DFT results

hybrid DFT (HSE06) run on GeSi3 (P-4m2), Pt on Ge's site, an ordered alloy finished: d_min(Pt–Si), q = +1 = 2.35 Å, off-centre displacement of the Pt atom at charge +1 = 0.04 Å, d_min(Pt–Si), q = 0 = 2.34 Å, off-centre displacement of the Pt atom at charge 0 = 0.03 Å, d_min(Pt–Si), q = -1 = 2.32 Å, off-centre displacement of the Pt atom at charge -1 = 0.04 Å